{"formula": "Cd4ZnS4Se(11-20)", "sg": "R3m, no. 160", "case": "6.1 Å thick film", "xc": "r2SCAN", "specific surface energy [J/m^2]": 0.48}
{"formula": "orthorhombic iridium monosilicide(110)", "case": "9.8 Å thick film", "xc": "HSE06", "remark": "doubtful: it includes the strain energy of another functional's geometry", "specific surface energy [J/m^2]": 2.29}
{"formula": "Ag2HgSiS3Se(010)", "sg": "Cm, no. 8", "case": "3.9 Å thick film", "xc": "PBEsol", "specific surface energy [J/m^2]": 0.44}
{"formula": "NaLi2AgI4(100)", "sg": "I-42m, no. 121", "case": "16.5 Å thick film", "xc": "LDA", "remark": "doubtful: it includes the strain energy of another functional's geometry", "specific surface energy [J/m^2]": 0.41}
{"formula": "CrCo3(111)", "sg": "Pm-3m, no. 221", "case": "6.0 Å thick film", "xc": "r2SCAN", "remark": "doubtful: it includes the strain energy of another functional's geometry", "specific surface energy [J/m^2]": 2.25}
{"formula": "CoNbGe2(100)", "sg": "P4/nmm, no. 129", "case": "5.5 Å thick film", "xc": "PBEsol", "specific surface energy [J/m^2]": 2.13}
{"formula": "RbBS2(10-11)", "sg": "R-3c, no. 167", "case": "11.2 Å thick film", "xc": "PET-OMAD-S (machine-learned potential)", "specific surface energy [J/m^2]": 0.14}
{"formula": "ZrCu2Ga(110)", "sg": "Fm-3m, no. 225", "case": "6.5 Å thick film", "xc": "SevenNet-0 (machine-learned potential)", "specific surface energy [J/m^2]": 1.31}